DFT results

With r²SCAN on HSE06 geometries, we obtain for a P dopant on an O site (P_{O}) in alpha-Al2O3 (charge 0, spin 1/2, about C2 symmetry, nucleus: Al with 6 O at 1.86 to 1.97 Å, 4.71 Å from the atom with the most spin, mean of 2 alike) a ²⁷Al quadrupolar coupling constant of 1.86 MHz and a net spin within the atom's Voronoi cell of 0.005 electrons.

With rev-vdW-DF2, we obtain for CHCNCH(ads) → CHNC(ads) + CH(ads) on Ru(10-11) (remark: this method missed its lab check) an activation energy from the adsorbed reactant of 0.69 eV.

With PBE0-D3(BJ)/SMD//B3LYP-D4 with no outer waters and a literature proton hydration energy, we obtain for the aqueous equilibrium [Cu(C4H4O6)(H2O)3] ⇌ [Cu(C4H3O6)(H2O)3]⁻ + H⁺ (ligand, in any protonation state: L-tartrate) (remark: the same calculation in ωB97M-V/SMD missed its lab check; the method's mean absolute error on like measurements is 4.1 log units) a negative base-10 logarithm of the acid dissociation constant at 25 °C of 9.7.

Calculations on the reaction O-H* + Hf(MeCp)2Me2 → O-Hf(MeCp)2Me* + CH4 (Hf(MeCp)2Me2 = dimethylbis(methylcyclopentadienyl)hafnium) at a full inhibitor layer of (dimethylamino)trimethylsilane (bound by SiMe3(NMe2) + H* → SiC3H9* + C2H7N; 2.8 per nm²), less one molecule per cell, on amorphous SiO2 with 4.1 OH per nm² (1.45 nm² cell, gas at 10 Pa) with transition-state theory on rev-vdW-DF2//r²SCAN+rVV10 (remark: not checked against measurements; one patch of a glass that a learned potential made; the slab has a lower form; with estimated vibrations) yield a log10 of the site-normalized net reaction rate in s⁻¹ at 150 °C, with competing channels neglected of -7.3, a log10 of the site-normalized net reaction rate in s⁻¹ at 250 °C, with competing channels neglected of -6.4 and a log10 of the site-normalized net reaction rate in s⁻¹ at 350 °C, with competing channels neglected of -5.7.

With rev-vdW-DF2, we obtain for AlF3 adsorbed on the Al/Ni-terminated NiAl(110) surface (remark: this method missed its lab check) a chemisorption or physisorption energy (negative if bound) of -1.89 eV and an energy of formation from Al(s), HF(g) and H2(g) of -5.62 eV.

With HSE06 at r²SCAN's lattice, we obtain for the C–H complex (C_{O}–H_{i}) in monoclinic HfO2 (charge state +1, 3-fold coordinated O site, C1 symmetry) a hydrogen–carbon bond distance in the defect center of 1.087 Å.

With PBE0-D3(BJ)//ωB97X-D3(BJ), we obtain for the reaction Ru(C2H4)(CO)3(g) → Ru(CO)3(g) + C2H4(g) (remark: not checked against measurements) a dissociation energy at 0 K of 1.57 eV.

With RPBE//rev-vdW-DF2, we obtain for the reaction Mo(PhEt)2* → Mo(PhEt)* + PhEt* on Mo(321) (PhEt: ethylbenzene) (remark: the barrier may be too low, as DFT didn't follow the whole path) an activation energy from the adsorbed reactant of 0.27 eV and an apparent activation energy relative to the gas-phase reactant of -2.62 eV.

Calculations on dissociative electron capture by gaseous NCl2Br to form atomic chlorine and NClBr⁻ (a loose cluster of fragments) with B2GP-PLYP-D3(BJ)//ωB97X-D3(BJ) (remark: not checked against measurements) yield a thermochemical threshold at 0 K of -0.83 eV.

Calculations on an O vacancy holding one H in amorphous In-Sn-Zn oxide (In:Sn:Zn = 3:1:2) (mean over sites, Fermi level at the conduction band minimum, against ½O2 and ½H2) with HISS (remark: a learned potential made the glass; not checked against measurements; some of its traps are shallow in r2SCAN, and may ionise in a larger cell) yield a formation energy of the defect in the -1 charge state of 4.62 eV.

With GGA-PBEsol, we obtain for the hcp Ru(0001) / 3 atomic planes of O-terminated rutile RuO2(100) / hcp Ru(0001) junction (stack given from the bottom up, 12/5/12 in-plane cell matching, maximum strain 3%, parallel close-packed rows) (remark: the same calculation in r2SCAN missed its lab check; an idealized interface; a layer is distorted or partly rebuilt; a lower structure may exist) an interfacial adhesion energy of the top Ru on RuO2 of 4.62 J/m2.

Calculations on a H dopant on a C site (H_{C}) in 3C-CSi (space group F-43m) (1×10²⁰ cm⁻³ defects in the +1 charge state, H displaced on relaxation into an interstitial–vacancy-like pair, without phonon–carrier scattering) with PBEsol (partly with r²SCAN force constants) + T-matrix and Boltzmann transport (remark: the same calculation in r2SCAN missed its lab check on dopants that give free carriers; the defect's scattering is probably a little low; from a small supercell, whose images affect the defect strongly) yield an avg. phonon-defect relaxation rate 1/τ_def (f = 2 THz) of 1.6 ns⁻¹, an avg. phonon-defect relaxation rate 1/τ_def (f = 3 THz) of 15 ns⁻¹, an avg. phonon-defect relaxation rate 1/τ_def (f = 4 THz) of 140 ns⁻¹, an avg. phonon-defect relaxation rate 1/τ_def (f = 6 THz) of 160 ns⁻¹, an avg. phonon-defect relaxation rate 1/τ_def (f = 8 THz) of 130 ns⁻¹ and an avg. phonon-defect relaxation rate 1/τ_def (f = 12 THz) of 100 ns⁻¹.

Calculations on the first intermediate in the aqueous cleavage of the Ge-N bond of Ge(OH)3-NHGeH3 (a cluster model of germanium oxynitride) by OH⁻ (3 further explicit waters, etchant at 1 mol/L, associative path; at this point: adduct) with ωB97M-V/SMD//B3LYP-D4 yield a Wiberg bond order (WBO) of the germanium–nitrogen bond to the leaving group of 0.76, an intrinsic atomic orbital (IAO) charge on the Ge center of 1.65 e and a charge of the departing N atom in the intrinsic atomic orbital basis of -1.05 e.

Calculations on the aqueous oxidation of the Si-Si bond of Si(OH)-Si at a corner of a ten-atom cage cut from silicon and capped with H, as on a (111) face (a cluster model of silicon) by HO2⁻ (3 extra explicit H2O, [etchant] = 1 M, multistep oxidation pathway) with LC-ωPBE-D3(BJ)/SMD//B3LYP-D4 (remark: this method missed its lab check; the change with temperature is unreliable) yield a log10(k_Eyring/s⁻¹) per bond at 80 °C with 1 mol/L etchant of 4.7.

With HSE06 ΔSCF on r²SCAN geometries, we obtain for an O atom (of a hydroxyl; neighbours Zn at 2.00 Å (which has 3 O), Zn at 2.02 Å (5 O), In at 2.16 Å (6 O); H at 1.010 Å; 1.01 Å from the defect) at interstitial H (charge -1; as a hydroxyl; nearest metals Zn at 2.3 Å, Zn at 2.4 Å, In at 2.7 Å, Zn at 2.7 Å and Zn at 2.8 Å) in a-In-Zn-O (cation ratio In:Zn = 1:3) (remark: a learned potential made the glass; it may ionize in a larger cell; metals trap two of the electrons, and in HSE06 such forms are almost never as stable as charge +1; without the cell's charged background, about 0.2 eV higher per unit of positive charge) an EB(O 1s) − ⟨EB(O 1s, defect-free film)⟩ of 0.46 eV.

With RPBE//rev-vdW-DF2, we obtain for the reaction cyclo[CH(SiI3)CHCHCHCH]* → (Cp)* + SiI3* on Co/Si-terminated CoSi(100) (remark: not checked against measurements) a ΔEr (each adsorbed species calculated separately) of -1.41 eV.

With GGA-PBEsol, we obtain for Ir–vacancy pair on the Al sublattice in Al3Ir (space group P6_3/mmc) (remark: the same calculation in r2SCAN missed its lab check on diffusion in compounds; a lower path may exist; a lower form of the defect may exist; the crystal distorts easily, so it may depend on the cell) a migration barrier in the basal plane of 1.09 eV, a migration energy in the basal plane, referenced to the lowest-energy metastable state on the migration path of 0.63 eV and an Em along c of 2.29 eV.

With r²SCAN, we obtain for wurtzite Al0.75Sc0.25N co-doped with Zn (8.33% of cation sites) and Zr (8.33% of cation sites) (zero stress, one Al28Sc12Zr4Zn4N48 special quasirandom structure (SQS), single-domain) (remark: not checked against measurements) a piezoelectric tensor element e33 of 2.49 C/m2, a piezoelectric tensor element e31 of -0.68 C/m2, a piezoelectric tensor element e15 of -0.27 C/m2 and an e31,f of -2.22 C/m2.

With r²SCAN, we obtain for Cu_i in amorphous As2Se3 (charge: +1, configurational average over supercells) (remark: a learned potential made the glass) a Bader charge of copper (Cu) at the saddle point of the diffusion hop of 0.43 e, a total magnetic moment at the transition state of migration of 0 μ_B, a d_min(Cu–X), X = any atom, migration saddle point of 2.31 Å and a strain energy of the amorphous host at the migration saddle point of 0.33 eV.

Calculations on AlAs (space group F-43m) (in shear on (111) along [11-2], other stresses relaxed) with r²SCAN yield a strain perpendicular to the slip plane at a shear strain of 42% of -2.5 %, a strain perpendicular to the slip plane at a shear strain of 45.5% of -3.0 % and a strain perpendicular to the slip plane at a shear strain of 49% of -3.5 %.

With HSE06 on r²SCAN geometries, we obtain for an O atom (bonded to 2 Ga and 2 Zn; to 1 Ga and 2 Zn without the defect; 3.53 Å from the defect) at an O vacancy (charge 0; the missing O was bonded to 2 Ga and 2 Zn; nearest metals Ga at 1.4 Å, Zn at 1.6 Å, Zn at 2.3 Å, Ga at 2.4 Å and Zn at 3.5 Å) in amorphous InGaZnO4 (remark: such values missed their lab check; a learned potential made the glass) a ¹⁷O C_Q of -3.10 MHz.

With HSE06, we obtain for oxygen interstitial near the heterointerface of an amorphous Al2O3 film on amorphous InGaZn4O7 (2.5 Å into the amorphous InGaZn4O7 from interface 2, bonded to 3 In at charge 0, bonded to 3 In at charge -2, Fermi level at the VBM of amorphous InGaZn4O7, against O2 molecules) (remark: one site in one model; the defect moves or rebonds away from this site; not checked against measurements) a formation energy, charge state 0 of 0.83 eV.

With RPBE on r²SCAN geometries, we obtain for Cu on N's site in TiAlN2 (space group I41/amd) (an ordered alloy) (remark: not checked against measurements) a solution energy of Cu relative to bulk Cu and N2 of 7.25 eV.

With r²SCAN, we obtain for Al at the coincidence interface of Mo(110) with β-Si3N4(0001) (substituting for Mo 1.2 Å from the interface plane, one solute atom per 1.05 nm², matched at 15:2 surface cells, rotated by 19.5°, Si3N4 strained by 3.6% and 1.5%) (remark: not checked against measurements; an idealized interface, with no sites tried inside the Si3N4) a solute segregation energy, referenced to a substitutional site in bulk Mo (negative values favour segregation) of -0.13 eV.

With rev-vdW-DF2, we obtain for Al(N(CH3)2)Cl2 adsorbed on Al/Rh-terminated RhAl(110) (remark: this method missed its lab check on binding energies) a ΔG of adsorption at 200 °C and a pressure of 10 Pa, harmonic adsorbate model of -0.95 eV, a ΔG of adsorption at 300 °C and a pressure of 10 Pa, harmonic adsorbate model of -0.66 eV and a ΔG of adsorption at 400 °C and a pressure of 10 Pa, harmonic adsorbate model of -0.38 eV.

With ωB97M-V//ωB97X-D3(BJ), we obtain for the gas-phase dissociative electron attachment e⁻ + Htriaz → (CH3)2CHNNNH⁻ + iPr (parent molecule: 1,3-diisopropyltriazene) (remark: not checked against measurements) a thermochemical threshold at 0 K of 1.42 eV.

Calculations on a suspended (100)-oriented film, 1.28 nm in thickness, of NiSi (space group Pnma) (20 atomic layers, Si termination top and bottom, bulk-truncated d12(Si–Ni) = 0.87 Å) with r²SCAN (remark: this method missed its lab check on elements' work functions) yield a Φ of 4.95 eV.

With r²SCAN-D4//PBE0-D3(BJ), we obtain for the gas-phase reaction RhI3 + NH3 → RhI2(NH2) + HI (remark: not checked against measurements; the saddle lies below the separated products; the barrier from the reactants' complex may be much higher) a one-step enthalpic barrier at 298 K, measured from the isolated reactants of 59.3 kJ mol⁻¹.

Calculations on Sn_4 on TiN(111) with the next N plane completely substituted by NH groups (most stable isomer lying flat on the surface) with r²SCAN+rVV10 (remark: a lower flat form between the capping groups may have been missed; an idealized termination) yield a minimum Sn–Sn distance within the cluster of 2.83 Å, a min. distance to a surface hydrogen atom of 2.88 Å, a Bader net charge on the supported cluster (positive = electron-deficient) of -0.26 e, a net Hirshfeld spin moment of the cluster of 0.4 μ_B and a cluster adhesion energy referenced to the unrelaxed gas-phase cluster in its supported shape (positive means bound) of 1.26 eV.

Calculations on vacancy-mediated Mn diffusion in AlRu (space group Pm-3m) (substitutional on the Ru site, paired with V_Ru) with optB86b-vdW on r²SCAN geometries (remark: not checked against measurements) yield an Eb(solute–vacancy), with Eb > 0 for attraction of 0.05 eV.

With HSE06, we obtain for the N self-interstitial (N_{i}) in beta-N4Si3 (M_tot = 0 μ_B at q = +1, M_tot = 1 μ_B at q = 0) (remark: such values missed their lab check) a Franck–Condon energy EFC in final charge state +1, from the ground-state geometry of initial charge state 0 of 1.01 eV, a Huang–Rhys factor for lattice relaxation after the charge-state change 0 → +1, evaluated in charge state +1 of 13, an energy of the effective phonon mode at charge +1, 1D configuration coordinate for the +1/0 transition of 72 meV, a Franck–Condon energy EFC in final charge state 0, from the ground-state geometry of initial charge state +1 of 1.12 eV, a Huang–Rhys factor for lattice relaxation after the charge-state change +1 → 0, evaluated in charge state 0 of 13 and an energy of the effective phonon mode at charge 0, 1D configuration coordinate for the +1/0 transition of 77 meV.

With TASK on r²SCAN geometries, we obtain for InGaZnO4 (R3m) with Ge on 11.1% of the In sites (1.4×10²¹ cm⁻³) (crystal with Ga and Zn in separate layers, periodic array of neutral dopants, at the undoped r2SCAN lattice, no spin-orbit coupling) (remark: not checked against measurements) a Fermi level position with respect to the conduction band edge (EF − Ec) of 1.252 eV.